First-principles data

Task: estimate the r²SCAN result for Mg2CuPt2MnTi2 (P-4m2, No. 115).
Answer: formation energy from the elements -0.5 eV atom⁻¹

Task: estimate the r²SCAN result for Y4CNS2 (P2/m) (+0.8% biaxial strain in the (001) plane).
Answer: a-axis lattice constant 6.404 Å, lattice parameter b 3.702 Å, c-axis length 6.605 Å, mass density 4.996 g/cc, avg. NN distance rNN 2.578 Å and shortest N nearest-neighbour distance 2.513 Å